{"formula": "Sc5TlGa2", "sg": "I4/mcm, tetragonal", "case": "(213) surface plane", "xc": "r²SCAN", "surface energy [J/m²]": 1.4}
{"formula": "CuGa5Se8", "sg": "C2, monoclinic", "case": "(001) surface plane", "xc": "r²SCAN", "surface energy [J/m²]": 0.4}
{"formula": "Nb5Mo", "sg": "C2/m, monoclinic", "case": "(010) surface plane", "xc": "r²SCAN", "surface energy [J/m²]": 2.4}
{"formula": "monoclinic Rb2MoO4", "case": "(11-2) surface plane", "xc": "r2SCAN+rVV10", "surface energy [J/m²]": 0.4}
{"formula": "Tl3PbBi", "sg": "C2/m, monoclinic", "case": "(20-1) surface plane", "xc": "r2SCAN+rVV10", "surface energy [J/m²]": 0.4}
{"formula": "Ti3SnB", "sg": "Pm-3m, cubic", "case": "(100) surface plane", "xc": "r²SCAN", "surface energy [J/m²]": 1.9}
{"formula": "TiZn8Si7Sb16", "sg": "I-4", "case": "(001) surface", "xc": "r²SCAN", "surface energy [J/m²]": 0.7}
{"formula": "Sr2Sb2O7 weberite", "case": "(110) surface plane", "xc": "r2SCAN+rVV10", "surface energy [J/m²]": 1.4}
{"formula": "Nb6PdPt", "sg": "Pm-3, cubic", "case": "(111) surface plane", "xc": "r²SCAN", "surface energy [J/m²]": 2.5}
{"formula": "NdSI", "sg": "R-3m", "case": "(0001) surface", "xc": "r2SCAN+rVV10", "surface energy [J/m²]": 0.1}
{"formula": "KLiS", "sg": "P63/mmc", "case": "(10-10) surface", "xc": "r²SCAN", "surface energy [J/m²]": 0.6}
{"formula": "CsCl-type ScPd", "case": "(111) surface plane", "xc": "r2SCAN+rVV10", "surface energy [J/m²]": 1.7}
{"formula": "BaAg3F6", "sg": "Cmmm, orthorhombic", "case": "(001) surface plane", "xc": "r²SCAN", "surface energy [J/m²]": 0.3}
{"formula": "Co3Be5", "sg": "Cmmm, orthorhombic", "case": "(010) surface plane, without spin polarization", "xc": "r²SCAN", "surface energy [J/m²]": 2.9}
{"formula": "CsSb2S4", "sg": "P-1", "case": "(10-2) surface", "xc": "r2SCAN+rVV10", "surface energy [J/m²]": 0.3}
{"formula": "MgInF5", "sg": "C2/c, monoclinic", "case": "(001) surface plane", "xc": "r²SCAN", "remark": "perhaps lowered by a distortion", "surface energy [J/m²]": 0.3}
{"formula": "CaZn2Si2", "sg": "C2/m, monoclinic", "case": "(021) surface plane", "xc": "r2SCAN+rVV10", "surface energy [J/m²]": 0.9}
{"formula": "Y8Sc18GaN27", "sg": "P3m1", "case": "(01-12) surface", "xc": "r²SCAN", "remark": "may be polar", "surface energy [J/m²]": 2.4}
{"formula": "rock-salt SrO", "case": "(100) surface plane", "xc": "r²SCAN", "surface energy [J/m²]": 0.6}
{"formula": "Ba7CaZn16O24", "sg": "Fmmm", "case": "(100) surface", "xc": "r²SCAN", "surface energy [J/m²]": 0.8}
{"formula": "cinnabar-type HgSe", "case": "(10-12) surface plane", "xc": "r2SCAN+rVV10", "surface energy [J/m²]": 0.4}
{"formula": "SrYIn", "sg": "P63/mmc, hexagonal", "case": "(10-13) surface plane", "xc": "r²SCAN", "surface energy [J/m²]": 0.7}
{"formula": "V2SiO5", "sg": "I41/amd, tetragonal", "case": "(102) surface plane", "xc": "r²SCAN", "remark": "may be polar", "surface energy [J/m²]": 1.7}
{"formula": "La6Ir2Cu", "sg": "P-31m, trigonal", "case": "(2-1-12) surface plane", "xc": "GGA-PBEsol", "surface energy [J/m²]": 0.8}